DFT results

InAlN2 [P3m1], at 4.5 GPa
functional: GW (G₀W₀@PBE)
calculated smallest direct gap: 1.841 eV
observed: Al0.5In0.5N (alloy, wurtzite, P63mc): optical gap 2.56 eV (film, sputtered on sapphire, degenerate n-type 10^20-10^21 cm-3, Burstein-Moss shifted)